First-principles data

Q: What does DFT (r2SCAN) give for the (013) surface plane of magnesium silicide MgSi (P21/m)?
A: The surface formation energy is 0.66 J m⁻².

Q: What does DFT (r2SCAN) give for the (190) surface of Cs3TlSc2Te6 (C2/c)?
A: The surface formation energy is 0.12 J m⁻².

Q: What does DFT (r2SCAN) give for the (21-30) surface plane of zirconium oxide Zr3O (P6222)?
A: The surface formation energy is 1.93 J m⁻².

Task: estimate the DFT (r2SCAN) result for the (100) surface plane of titanium vanadium fluoride TiVF6 (Fm-3m).
Answer: surface formation energy 0.54 J m⁻²

Q: What does DFT (r2SCAN) give for the (10-17) surface plane of gold iridium oxide AuIrO2 (R-3m) (remark: may be polar)?
A: The surface formation energy is 1.03 J m⁻².

Q: What does DFT (r2SCAN) give for Mg3B2I12(11-26) surface (P-3)?
A: The surface formation energy is 0.07 J m⁻².

Task: estimate the r²SCAN+rVV10 result for the (110) surface plane of gallium selenide GaSe (Pmn21).
Answer: surface formation energy 0.60 J m⁻²

Task: estimate the DFT (r2SCAN) result for the (20-21) surface plane of sodium strontium phosphide NaSrP (P-62m).
Answer: surface formation energy 0.75 J m⁻²

Task: estimate the DFT (r2SCAN) result for the (021) surface plane of Fe-Ru-Cu-Ga compound Fe2Ru2CuGa7 (C2).
Answer: surface formation energy 1.24 J m⁻²

Q: What does DFT-PBEsol give for the (015) surface plane of manganese thorium nitride MnTh2N3 (Immm)?
A: The surface formation energy is 1.72 J m⁻².

Q: What does DFT (r2SCAN) give for the (103) surface of CuFeSe2 (I-42d)?
A: The surface formation energy is 0.56 J m⁻².

Task: estimate the r²SCAN+rVV10 result for the (012) surface plane of Co2MnO5(OH) (Pmn21).
Answer: surface formation energy 1.56 J m⁻²

Task: estimate the DFT (r2SCAN) result for the (312) surface of MnGe2 (I4/mcm).
Answer: surface formation energy 1.01 J m⁻²

Q: What does DFT (r2SCAN) give for the (213) surface plane of Fe-Pd compound FePd (I41/amd)?
A: The surface formation energy is 1.77 J m⁻².

Q: What does DFT (r2SCAN) give for the (001) surface of OsAl2 (I4/mmm)?
A: The surface formation energy is 2.13 J m⁻².

Q: What does DFT (r2SCAN) give for Ti2ON2(111) surface (P1)?
A: The surface formation energy is 1.20 J m⁻².

Q: What does r²SCAN+rVV10 give for the (102) surface of CaHgSn (Pnma)?
A: The surface formation energy is 0.75 J m⁻².

Q: What does DFT (r2SCAN) give for the (103) surface of Ti4Mn2InAl (P-4m2)?
A: The surface formation energy is 2.00 J m⁻².

Q: What does DFT (r2SCAN) give for CuAlSeS(210) surface (Pna21)?
A: The surface formation energy is 0.54 J m⁻².

Task: estimate the DFT (r2SCAN) result for the (0001) surface plane of rhenium iron boride Re2FeB (P63/mmc).
Answer: surface formation energy 2.49 J m⁻²

Task: estimate the DFT (r2SCAN) result for RaBaCaIrO6(110) surface (F-43m).
Answer: surface formation energy 1.13 J m⁻²

Q: What does DFT (r2SCAN) give for the (10-11) surface plane of magnesium scandium aluminum oxide MgScAlO4 (R3m)?
A: The surface formation energy is 1.32 J m⁻².

Q: What does r²SCAN+U give for Ni2SiO4(100) surface (Fd-3m) (remark: may be polar)?
A: The surface formation energy is 2.41 J m⁻².

Q: What does DFT (r2SCAN) give for the (10-11) surface plane of manganese nitride Mn3N (P6322)?
A: The surface formation energy is 1.65 J m⁻².